First-principles data

* α-cristobalite SiO2(101) with 4.9 single silanols per nm², those unreacted O-H bonds that were held in place (3 per cell) around the step O-H* + SiPh(OMe)3 → O-SiPh(OMe)2* + MeOH, 1.6 nm² cell: finite-field PBEsol (remark: not checked against measurements; another conformer than in r2SCAN+rVV10; each bond is taken as a local mode) integrated molar absorption coefficient summed over their IR stretching bands (before the step, field normal to the surface) 23 km/mol